Crystal, Space group, Case, Functional, Result
BaCuCoF6, "C2, no. 5", "neutral F vacancy defect (Vac_F) (site 3 of 3), 27 atoms per supercell", GGA-PBEsol, computed energy gap between occupied and unoccupied states 0.000 eV
WMoSSe3, "P21/m, no. 11", -, r2SCAN+D3(BJ), formation energy -0.76 eV atom⁻¹